KTlCl4 (I41/a), (001) surface, 11.3 Å film by PET-OMat-S (machine-learned potential) => surface energy γ 0.1 J m⁻²
tetragonal Fe2CoPt2Ni (110) (P4mm), 7.5 Å thick layer by HSE06 => magnetic moment 1.7 μB/atom
trigonal CaMg5As4 (P-3m1), In(Mg) (site 1 of 3), substitution level 1/35 by HSE06+SOC => computed largest eigenvalue gap in the neighborhood of the Fermi level 0.476 eV, total magnetization of the cell 0.999 μB, largest local magnetic moment (spin contribution) 0.279 μB, maximum absolute local orbital moment 0.000 μB
tetragonal CsRbH2Cl4 (100) (I422), 14.3 Å thick layer by HISS+SOC => computed minimum direct energy gap 6.941 eV